Task: estimate the HSE06 on r2SCAN geometries result for an O atom (bonded to 1 Ga and 3 Zn; 3.86 Å from the defect) at interstitial H (charge -1; as H on metal; nearest metals Zn at 1.8 Å, In at 1.9 Å, Zn at 2.7 Å, Ga at 2.7 Å and In at 2.8 Å) in low-density amorphous InGaZnO4 (5.24 g/cm³) (remark: such values missed their lab check; a learned potential made the glass; usually not the lowest form at this charge; includes a lasting rearrangement of the glass).
Answer: oxygen-17 quadrupolar coupling C_Q -3.11 MHz